* KBICl3 (space group #4): r2SCAN+rVV10 volumetric mass density 2.77 g/cm3, cohesive energy 3.44 eV/atom
* Y2Co2I (space group #187), (0001) surface plane: r2SCAN surface energy 0.44 J m-2